| crystal | symmetry | theory | remark | result |
|---|---|---|---|---|
| SrPtH$_{2}$ | R-3m | SCAN+rVV10 | - | hole mass (harmonic mean over directions) 0.508 m_e |
| Ag$_{2}$InGaBr$_{4}$I$_{4}$ | P1 | LDA | doubtful | hole mass (harmonic mean over directions) 1.094 m_e |
| Mg2Ge2P3As | C2 | GGA-PBEsol | - | hole mass (harmonic mean over directions) 0.241 m_e; shear modulus (Hill average) 28.78 GPa; Young's modulus (Hill average) 75.28 GPa; highest zone-centre vibration of the computed cell 375.8 cm⁻¹; Poisson's ratio (Hill average) 0.308; longitudinal speed of sound in a polycrystal 5.581 km/s |
| NaSrSb | F-43m | GGA-PBEsol | doubtful | hole mass (harmonic mean over directions) 3.435 m_e |
| Zn$_{8}$Sn$_{3}$GeO$_{16}$ | Cm | r²SCAN | doubtful | hole mass (harmonic mean over directions) 1.211 m_e |
| Mg$_{3}$PCl$_{3}$ | Pm | r2SCAN+SOC | doubtful | hole mass (harmonic mean over directions) 0.674 m_e |
| AgLiSn$_{2}$Br$_{6}$ | R3 | GGA-PBEsol | - | hole mass (harmonic mean over directions) 2.667 m_e; shear modulus (Hill average) 4.09 GPa; Young's modulus (Hill average) 11.52 GPa; elastic constant C11 27.34 GPa; elastic constant C12 20.97 GPa |
| KN$_{3}$ | R-3m | SG4 | - | hole mass (harmonic mean over directions) 2.422 m_e |
| Mg$_{5}$ZnSe$_{6}$ | Cm | GGA-PBEsol | - | hole mass (harmonic mean over directions) 0.469 m_e; shear modulus (Hill average) 15.97 GPa; Young's modulus (Hill average) 43.27 GPa; highest zone-centre vibration of the computed cell 316.7 cm⁻¹; energy of mixing from MgSe and ZnSe in the R3m structure 8.743 meV/atom; Poisson's ratio (Hill average) 0.355 |
| Ag$_{3}$PS$_{4}$ | P-43m | r²SCAN | - | hole mass (harmonic mean over directions) 0.774 m_e |
| RbNaMg2As2 | P4mm | r²SCAN | doubtful | hole mass (harmonic mean over directions) 0.656 m_e |
| As4Te4SeS | P2/m | r2SCAN+D3(BJ) | doubtful | hole mass (harmonic mean over directions) 0.293 m_e |